* CrCo4Ga3 (space group P4/mmm): DFT (r2SCAN) magnetization M 0.49 Bohr magnetons per atom [observed: CoCr0.25Ga0.75 (alloy): saturation moment per atom 0.35 μB (0 K, quenched, bulk magnetic measurements)]